- the reaction SiH4* → SiH3* + H* on Mo(110) precovered with 8.0 O per nm², 1.12 nm² cell: r2SCAN+rVV10//rev-vdW-DF2 (remark: not checked against measurements; the layer rearranges into a higher form than its reference, and a lower one may exist; an adsorbed state may be short-lived; it may split as it lands) ΔE_rxn (species adsorbed separately) 0.29 eV
- step in which adsorbed RhF6 and adsorbed Si react to give adsorbed RhF5 and adsorbed SiF on Rh(111): RPBE//rev-vdW-DF2 (remark: this method puts whole depositions too far uphill) ΔE_rxn (species adsorbed separately) -2.65 eV
- decomposition of adsorbed CH2C to adsorbed CHC and adsorbed H on silicon-terminated HfSi(210) (indexed with b < c < a): r2SCAN+rVV10//rev-vdW-DF2 (remark: not checked against measurements) ΔE_rxn (species adsorbed separately) 0.55 eV
- hydroxylated monoclinic HfO2(-111), with 2.3 terminal OH and 2.3 bridging OH per nm², reaction O-Hf(C5H5)(NMe2)2* + O3 → O-Hf(C5H5)(NMe2)(NMeCH2-OOOH)* (oxidant's insertion; following O-H* + HfCp(NMe2)3 → O-Hf(C5H5)(NMe2)2* + HNMe2; the grafted Hf is bonded to two O of the surface), 1.31 nm² cell: HSE06-D3(BJ)//r2SCAN+rVV10 (remark: not checked against measurements) product energy referenced to the separated reactants -2.19 eV, energy of the product at the best site found, relative to the separated reactants -2.50 eV
- the reaction Ti(N(CH3)2)2(NH3)* → Ti(N(CH3)2)2* + NH3* on N/Ti-terminated TiN(100): r2SCAN+rVV10//rev-vdW-DF2 (remark: this method puts whole depositions too far uphill) ΔE_rxn (species adsorbed separately) 0.02 eV
- amorphous Si3N4 with 4.3 F and 4.3 NH per nm², reaction F* + HfCp(NMe2)3 → NMe2* + Hf(C5H5)F(NMe2)2 (HfCp(NMe2)3 = (cyclopentadienyl)tris(dimethylamido)hafnium), 1.16 nm² cell: r2SCAN+rVV10 (remark: not checked against measurements; its edge-sharing tetrahedra may be unusually reactive; one patch of a glass that a learned potential made; the product isn't quite the equation's; the slab has a lower form) overall energy change of reaction from isolated reactants to isolated products -0.63 eV
- I transfer from adsorbed Al(N(CH3)2)3I to the Al-terminated Al3Ta(110) surface to leave adsorbed Al(N(CH3)2)3: RPBE//rev-vdW-DF2 (remark: this method puts whole depositions too far uphill) ΔE_rxn (species adsorbed separately) -0.82 eV
- Al(C2H5)2F(ads) → Al(C2H5)F(ads) + C2H5(ads) on mixed-terminated (Al/Ir) IrAl(110): r2SCAN+rVV10//rev-vdW-DF2 (remark: this method puts whole depositions too far uphill) ΔE_rxn (species adsorbed separately) -0.22 eV
- carbon-depositing step CNH2* → NH2* + C* on the (110) face of tungsten: rev-vdW-DF2 (remark: not checked against measurements) ΔE_rxn (species adsorbed separately) -0.84 eV
- RuAl(110) with 1.0 Cl per nm² on its terrace, etch step *AlCl + *Cl → AlCl2(g) (the Al is an adatom, and takes Cl from the terrace), 1.00 nm² cell: r2SCAN+rVV10 (remark: not checked against measurements; r2SCAN+rVV10's magnetism here may be an artefact; the open-shell product is less sure) overall reaction energy to the desorbed products 3.95 eV, desorption energy of the product molecule 3.68 eV
- the reaction Me-amd* + CH3OH* → HMe-amd* + CH3O* on Ru(10-15), HMe-amd: N,N'-dimethylacetamidine, Me-amd: N,N'-dimethylacetamidinate: optB88-vdW//rev-vdW-DF2 (remark: not checked against measurements) ΔE_rxn (species adsorbed separately) -0.38 eV
- the reaction MoO(NH2)Cl3* + H* → MoO(NH2)Cl2* + HCl* on Mo/N-terminated β-Mo2N(001): r2SCAN+rVV10//rev-vdW-DF2 (remark: this method puts whole depositions too far uphill) ΔE_rxn (species adsorbed separately) 1.24 eV
- hydroxylated bixbyite In2O3(111), with 3.4 bridging OH per nm², reaction O-H* + O-GaMe2* → (O)2GaMe* + CH4 (later ligand exchange; following O-H* + GaMe3 → O-GaMe2* + CH4; the grafted Ga is bonded to one O and one OH of the surface), 1.78 nm² cell: RPBE//r2SCAN+rVV10 (remark: not checked against measurements; may be largely strain) reaction energy ΔEr to the isolated products 0.47 eV, surface reaction energy excluding product desorption 0.56 eV, desorption energy E_des (gaseous product) -0.09 eV
- surface reaction SiN(CH3)2(ads) + H(ads) → HN(CH3)2(ads) + Si(ads) on Si-terminated IrSi(011) (lattice parameters b < a < c): optB88-vdW//rev-vdW-DF2 (remark: not checked against measurements) ΔE_rxn (species adsorbed separately) -0.08 eV
- ligand dissociation Al(CH2CHCH2)(N(CH3)2)* → Al(CH2CHCH2)* + N(CH3)2* on the Al/Ni-terminated (110) facet of NiAl: RPBE//rev-vdW-DF2 (remark: this method puts whole depositions too far uphill) ΔE_rxn (species adsorbed separately) 0.71 eV
- dried a-SiO2 with strained, exposed Si sites and 1.4 free OH/nm², reaction SiH3Cl → SiH3* + Cl*, 1.45 nm² cell: rev-vdW-DF2//r2SCAN+rVV10 (remark: not checked against measurements; one patch of a glass that a learned potential made; the slab has a lower form) ΔE_rxn (separated reactants → adsorbed products) -2.69 eV
- otherwise hydrogen-covered silicon (001)-(2×1) surface, reaction C(CH3)3* → H* + CH2C(CH3)2(g) (β-hydride elimination; the group's β H atom goes to the Si atom that bore the alkyl) at the two atoms of one dimer (Si-C(CH3)3 and Si-H), 2.36 nm² cell: r2SCAN+rVV10 (remark: not checked against measurements) reaction energy ΔEr to the isolated products 1.35 eV
- amorphous TiO2 surface with an OH density of 4.1 nm⁻², reaction O-H* + MoO2Cl2 → O-MoO2Cl* + HCl at a full inhibitor layer of butylphosphonic acid (bound by BuPO3H2 + OH* → PC4H10O3* + H2O; 3.4 per nm²), less one molecule per cell,, 1.46 nm² cell: HSE06-D3(BJ)//r2SCAN+rVV10 (remark: not checked against measurements; one patch of a glass that a learned potential made; the reference layer relaxed to a lower form; the separated products may be too high) overall energy change of reaction from isolated reactants to isolated products 0.91 eV
- hydroxylated monoclinic ZrO2(-111), with 2.3 terminal OH, 2.3 bridging OH and 2.3 H2O per nm², etch step *Zr + *OH + HBr(g) → *Zr-Br + H2O(g) (HBr turning OH into H2O), 1.33 nm² cell: r2SCAN+rVV10 (remark: not checked against measurements) relative energy of the separated products (separated reactants = 0) -0.53 eV, ΔE_rxn from isolated reactants to adsorbed products (before desorption) -1.72 eV, desorption energy E_des of the volatile product 1.19 eV
- SiH2CH3(ads) → CH3(ads) + SiH2(ads) on mixed-terminated (Co/Si) CoSi2(110): r2SCAN+rVV10//rev-vdW-DF2 (remark: not checked against measurements) ΔE_rxn (species adsorbed separately) 0.25 eV
- surface reaction COOH* → CO2* + H* on the Ni-terminated δ-Ni2Si(100) surface (axes b < a < c): RPBE//rev-vdW-DF2 (remark: not checked against measurements) ΔE_rxn (species adsorbed separately) 0.07 eV
- amorphous InGaZnO4 surface with an OH density of 6.9 nm⁻², reaction aniline → NHPh* + H* (by N-H scission), 1.16 nm² cell: optB88-vdW//r2SCAN+rVV10 (remark: not checked against measurements; one patch of a glass that a learned potential made; the slab has a lower form) ΔE_rxn (separated reactants → adsorbed products) -1.32 eV
- a-SiBCN containing 8 at.% H (Si28B24N54C8H10 cell), reaction B-N + HF → B-F + H-N of one molecule with one B-N bond, at one 1.51 Å bond picked as typical, with the attacked B bonded to 2 N and 1 C, and the leaving N to 1 B and 2 Si at angles of 124° and 140° to the bond: rev-vdW-DF2 on r2SCAN+rVV10 geometries (remark: the same calculation in r2SCAN+rVV10 missed its lab check on reaction energies; the glass is a bond-switching model; this glass's gap and easiest reactions may be those of defects; the attacked bond doesn't fully break) energy of reaction from the separated gas molecule and glass, negative when energetically favored -0.66 eV
- AlN(0001) with every outermost Al atom capped, 75% by NH2 and 25% by NH3, reaction Ru(dmbd)(CO)3 → Ru(dmbd)(CO)2* + CO (Ru(dmbd)(CO)3 = tricarbonyl(2,3-dimethylbutadiene)ruthenium), 1.00 nm² cell: ωB97M-V//r2SCAN+rVV10 (remark: not checked against measurements; the polar slab has an unscreened field) ΔE_rxn (separated reactants → adsorbed products) 0.34 eV, overall energy change of reaction from isolated reactants to isolated products 0.56 eV, net reaction energy with reactants and products at infinite separation and the surface annealed 0.31 eV, desorption energy E_des of the gas-phase product 0.22 eV